DFT (r2SCAN) gives K at the Σ9 (221)[1-10] symmetric tilt grain boundary in fcc Au (one solute atom per 0.77 nm²) (remark: not checked against measurements) an energy change on moving the solute from a substitutional site in bulk Au to its most stable site on either fracture surface of -2.66 eV.